Crystal, Space group, Case, Functional, Remark, Result
PtCr2WN, P4/mmm, "neutral C at an interstitial site, 40-atom supercell", PBEsol, -, total magnetic moment per cell 0.002 μB
GeSi3, Pmm2, "neutral Si vacancy (next to 2 Ge and 2 Si), 32-atom supercell", optB86b-vdW, "doubtful: the moment doesn't fit the electron count, so bands are partly filled on this k-mesh", total magnetic moment per cell 0.523 μB; largest local magnetic moment (spin contribution) 0.117 μB